{"compound": "4H-SiC", "space_group": "P63mc, No. 186", "system": "Cl replacing C, hexagonal C site, spin moment 1 μB in charge state 0 and 0 μB in charge state -1", "method": "HISS", "remark": "such values missed their lab check", "full width at half maximum of the emission band at 0 K for hole capture at charge -1 [eV]": 0.53}
{"compound": "monoclinic HfO2", "space_group": "P21/c", "system": "Cr on Hf's site, net spin 3 μB at charge -1 and 4 μB at charge -2", "method": "HISS", "remark": "one vibration describes it poorly; the host also self-traps holes; such values missed their lab check", "full width at half maximum of the emission band at 0 K for hole capture at charge -2 [eV]": 0.48}
{"compound": "InGaZnO4", "space_group": "P2/m, No. 10", "system": "complex formed by H at an interstitial site and a Ga-site vacancy, ordered-cation model, N↑ − N↓ equivalent to 0 μB at q = 0 and 1 μB at q = -1, q = 0 not in its lowest-energy configuration but a metastable one", "method": "HSE06", "remark": "one charge is never the lowest (negative U); a lower electronic state was found; one charge would lose its carrier to a band; such values missed their lab check", "full width at half maximum of the emission band at 0 K for electron capture at charge 0 [eV]": 0.33}
{"compound": "wurtzite GaN", "system": "complex formed by a Ga-site vacancy and Sn replacing Ga, total spin moment of 3 μB in the +1 charge state and 2 μB in the 0 charge state", "method": "HISS", "remark": "the spin is unsure; such values missed their lab check", "full width at half maximum of the emission band at 0 K for electron capture at charge +1 [eV]": 0.43, "full width at half maximum of the emission band at 0 K for hole capture at charge 0 [eV]": 0.43}
{"compound": "wurtzite AlN", "space_group": "P63mc, No. 186", "system": "Ge replacing N, total spin moment of 1 μB in the 0 charge state and 0 μB in the -1 charge state", "method": "r²SCAN", "remark": "such values missed their lab check", "full width at half maximum of the emission band at 0 K for electron capture at charge 0 [eV]": 0.49, "full width at half maximum of the emission band at 0 K for hole capture at charge -1 [eV]": 0.47}
{"compound": "alpha-quartz SiO2", "space_group": "P3221", "system": "interstitial N, net spin 1 μB at charge 0 and 0 μB at charge -1", "method": "HISS", "remark": "such values missed their lab check", "full width at half maximum of the emission band at 0 K for electron capture at charge 0 [eV]": 0.56, "full width at half maximum of the emission band at 0 K for hole capture at charge -1 [eV]": 0.63}
{"compound": "diamond cubic Si", "space_group": "Fd-3m, No. 227", "system": "Be at a substitutional site, total spin moment of 1 μB in the -1 charge state and 0 μB in the -2 charge state", "method": "HISS", "remark": "such values missed their lab check", "full width at half maximum of the emission band at 0 K for electron capture at charge -1 [eV]": 0.24, "full width at half maximum of the emission band at 0 K for hole capture at charge -2 [eV]": 0.17}
{"compound": "bixbyite In2O3", "space_group": "Ia-3, No. 206", "system": "In-site vacancy, In site surrounded by 6 O atoms averaging 2.19 Å away, m_tot(q = 0) = 1 μB, m_tot(q = -1) = 0 μB", "method": "DD-r2SCAN", "remark": "one charge is never the lowest (negative U); the host also self-traps holes; such values missed their lab check", "full width at half maximum of the emission band at 0 K for hole capture at charge -1 [eV]": 0.51}
{"compound": "α-Al2O3", "space_group": "R-3c, No. 167", "system": "Sb replacing Al, total spin moment of 1 μB in the -1 charge state and 0 μB in the -2 charge state", "method": "HSE06", "remark": "such values missed their lab check", "full width at half maximum of the emission band at 0 K for hole capture at charge -2 [eV]": 0.68}
{"compound": "β-Si3N4", "system": "Sb replacing N, N site surrounded by 3 Si atoms averaging 1.74 Å away, m_tot(q = -3) = 1 μB, m_tot(q = -4) = 0 μB", "method": "HSE06", "remark": "it has rearranged away from the named sites; one charge is never the lowest (negative U); an unsure charge correction; such values missed their lab check", "full width at half maximum of the emission band at 0 K for hole capture at charge -4 [eV]": 0.46}
{"compound": "monoclinic ZrO2", "system": "W replacing Zr, total spin moment of 2 μB in the 0 charge state and 3 μB in the -1 charge state", "method": "r²SCAN", "remark": "the host also self-traps holes; such values missed their lab check", "full width at half maximum of the emission band at 0 K for hole capture at charge -1 [eV]": 0.48}
{"compound": "zinc-blende GaAs", "space_group": "F-43m", "system": "vacancy of Ga, net spin 3 μB at charge 0 and 2 μB at charge -1", "method": "HSE06", "remark": "the spin is unsure; such values missed their lab check", "full width at half maximum of the emission band at 0 K for electron capture at charge 0 [eV]": 0.16}